Simulation summary

Calculations on Rb₂SBr₆ (space group Fm3̄m, no. 225) (gap: HSE06, wavelength: 589, thickness: 500) with r²SCAN+rVV10 with independent particles and HSE06's gap yield an electronic permittivity by independent particles of 5.97. Calculations on chalcopyrite lithium indium telluride with r²SCAN+rVV10 with independent particles and r²SCAN+rVV10's gap yield an electronic permittivity by independent particles of 7.02 and a spread of the onset of absorption between polarisations of 0.08 eV. Calculations on NaSbO2 (space group C2/c) with r²SCAN with independent particles and HSE06's gap yield an electronic permittivity by independent particles of 4.16, a spread of the onset of absorption between polarisations of 0.99 eV, a limiting solar efficiency of a film 500 nm thick of 8.3 % and an absorption coefficient at 589 nm of 0.00 per μm. Calculations on ordered Ga₀.₇₅Al₀.₂₅Se (space group P3m1, no. 156) with r²SCAN with independent particles and vdW-DF-cx's gap yield an electronic permittivity by independent particles of 8.27 and a spread of the onset of absorption between polarisations of 1.04 eV. Calculations on Cs₂Pd₃S₄ (space group Fmmm, no. 69) with r²SCAN+rVV10 with independent particles and HSE06's gap yield an electronic permittivity by independent particles of 6.25, a spread of the onset of absorption between polarisations of 0.45 eV, a limiting solar efficiency of a film 500 nm thick of 11.7 % and an absorption coefficient at 589 nm of 0.00 per μm. Calculations on rhombohedral cesium germanium tribromide (space group R3m, no. 160) with r²SCAN+rVV10 with independent particles and r²SCAN+rVV10's gap yield an electronic permittivity by independent particles of 5.45 and a spread of the onset of absorption between polarisations of 0.12 eV. With r²SCAN+rVV10 with independent particles and HSE06's gap, we obtain for Rb₂SnI₆ (rubidium hexaiodostannate) (space group Fm3̄m, no. 225) an electronic permittivity by independent particles of 4.77, a spread of the onset of absorption between polarisations of 0.00 eV and an absorption coefficient at 589 nm of 7.69 per μm. Calculations on ordered KMg₀.₅Cd₀.₅P (space group Ibam, no. 72) with r²SCAN+rVV10 with independent particles and r²SCAN+rVV10's gap yield an electronic permittivity by independent particles of 7.10 and a spread of the onset of absorption between polarisations of 0.42 eV. Calculations on AlSn₄Ta₃O₁₃ (space group P1, no. 1) with r²SCAN with independent particles and G0W0's gap yield an electronic permittivity by independent particles of 5.44, a spread of the onset of absorption between polarisations of 0.44 eV, a limiting solar efficiency of a film 500 nm thick of 4.5 % and an absorption coefficient at 285 nm of 31.69 per μm. Calculations on Hg₂Sb₄O₅Br₄ (space group C2, no. 5) with r²SCAN with independent particles and HSE06's gap yield an electronic permittivity by independent particles of 4.59, a Abbe number of 12.4, a spread of the onset of absorption between polarisations of 0.32 eV, a limiting solar efficiency of a film 500 nm thick of 2.9 % and an absorption coefficient at 589 nm of 0.00 per μm. Calculations on InTe (indium monotelluride) (space group P3̄m1, no. 164) with r²SCAN+rVV10 with independent particles and HSE06's gap yield an electronic permittivity by independent particles of 9.32, a spread of the onset of absorption between polarisations of 1.00 eV, a limiting solar efficiency of a film 500 nm thick of 20.1 % and an absorption coefficient at 589 nm of 5.39 per μm. Calculations on AgTiO(AsO₄) (space group P2₁/c, no. 14) with r²SCAN with independent particles and HSE06's gap yield an electronic permittivity by independent particles of 4.14, a Abbe number of 22.0, a spread of the onset of absorption between polarisations of 0.08 eV and an absorption coefficient at 589 nm of 0.00 per μm. Calculations on BaNb₂WSe₆ (space group P6̄, no. 174) (gap: own, wavelength: 589, thickness: 500) with r²SCAN with independent particles and r²SCAN's gap yield an electronic permittivity by independent particles of 10.93. In the lab, SnO2 (P42/mnm) shows an electronic permittivity of 3.9 (rutile). Calculations on rutile stannic oxide with r²SCAN with independent particles and HSE06's gap yield an electronic permittivity by independent particles of 3.75, a Abbe number of 30.7, a spread of the onset of absorption between polarisations of 0.67 eV, a limiting solar efficiency of a film 500 nm thick of 0.7 % and an absorption coefficient at 589 nm of 0.00 per μm. With r²SCAN with independent particles and HSE06's gap, we obtain for Rb2Te (space group P63/mmc) an electronic permittivity by independent particles of 4.17, a spread of the onset of absorption between polarisations of 0.51 eV, a limiting solar efficiency of a film 500 nm thick of 12.2 % and an absorption coefficient at 589 nm of 0.00 per μm. With r²SCAN with independent particles and HSE06's gap, we obtain for Ba₈Ti₃SiS₁₆ (space group Pm, no. 6) an electronic permittivity by independent particles of 5.25, a Abbe number of 11.0, a spread of the onset of absorption between polarisations of 0.05 eV, a limiting solar efficiency of a film 500 nm thick of 2.6 % and an absorption coefficient at 589 nm of 0.00 per μm.